{"formula": "Ti3Fe", "sg": "Fm-3m", "xc": "r²SCAN", "formation energy [eV/atom]": 0.0}